Simulation summary

| Crystal | System | Functional | Remark | Net spin on the atom (in its Voronoi cell) [electrons] |
|---|---|---|---|---|
| 3C-SiC | (H_i + Va_Si) complex, 3C polytype, charge 0, spin 3/2, about C3v symmetry, nucleus: C with 4 Si at 1.88 to 1.90 Å, 2.91 Å from the atom with the most spin, mean of 3 alike | r2SCAN on HSE06 geometries | a state with opposed spins is lower; not HSE06's ground state | 0.046 |
| Si | (Va_Si + Sn_Si) complex, charge -1, spin 1/2, about C2h symmetry, nucleus: Si with 4 Si at 2.36 to 2.39 Å, 3.93 Å from the atom with the most spin, mean of 4 alike | r2SCAN on HSE06 geometries | sensitive to the k-mesh | 0.013 |